Calculated properties

1. outward diffusion of O at the Al/Sc-terminated Al3Sc(111) surface, 1.1 O atoms/nm², from its most stable site up to 2.15 Å deep to that on the surface: r2SCAN+rVV10 on rescaled rev-vdW-DF2 geometries (remark: not checked against measurements) overall classical barrier height (ZPE excluded) 0.42 eV
2. dimer-reconstructed Si(100)-(2×1) surface with each dimer atom capped by one H, etch step (*Si)SiF3 + F(g) → *Si• + SiF4(g) (F• breaking the last Si-Si back bond; once the site has reacted with 2 HF), cell area 1.18 nm²: RPBE//r2SCAN+rVV10 (remark: r2SCAN+rVV10 missed its lab check on barriers; its electronic state is in doubt; no saddle was found; semilocal DFT tends to lower or remove radicals' barriers) largest cumulative energy rise from any state to a later one on the reaction and desorption pathway 0.00 eV